Calculated properties

CsRbCdHgSb2 (P3m1), In dopant on a Hg site, 1 out of 4 by r²SCAN (remark: doubtful) => substitution energy 0.41 eV
SrAuP (P63/mmc), Ni substituting for Au, 1 in 8 by mBEEF (remark: doubtful: it includes the strain energy of another functional's geometry) => substitution energy 0.41 eV
GaS (R-3m), Sb dopant on a S site, 1 out of 26 by r²SCAN+D3(BJ)-ATM => substitution energy 2.75 eV
Mn13Fe3 (Amm2), Zn dopant on a Fe site (next to 2 Fe and 10 Mn), 1 out of 6 by PET-OMat-S (machine-learned potential) => substitution energy 0.64 eV
wolframite-type MgWO4 (P2/c), Sr dopant on a W site, 1 out of 8 by r²SCAN+D3(BJ)-ATM (remark: doubtful: it includes the strain energy of another functional's geometry) => substitution energy 8.85 eV
SiO2 (Cc), Ga dopant on a Si site (site 2 of 2), 1 out of 16 by GGA-PBEsol => substitution energy 5.84 eV
BaMgCu2 (P6_3/mmc), Mn dopant on a Cu site, 1 out of 16 by MACE-MPA-0 (machine-learned potential) => substitution energy 1.15 eV
InAl2BP4 (Pm), Si dopant on a P site (site 4 of 4), 1 out of 16 by r²SCAN+rVV10 => substitution energy 1.20 eV
SrGaP (Pnma), Cl dopant on a P site, 1 out of 8 by WC (remark: doubtful: it includes the strain energy of another functional's geometry) => substitution energy -0.93 eV
RhPt3Al4 (R3), Zn dopant on a Pt site, 1 out of 12 by MACE-MPA-0 (machine-learned potential) => substitution energy 1.72 eV
Mg2CdZnTe4 (Amm2), Al dopant on a Cd site, 1 out of 4 by GGA-PBEsol (remark: doubtful) => substitution energy 0.91 eV
Mg6S5Se (C2/m), Te dopant on a Se site, 1 out of 6 by WC (remark: doubtful: it includes the strain energy of another functional's geometry) => substitution energy 1.51 eV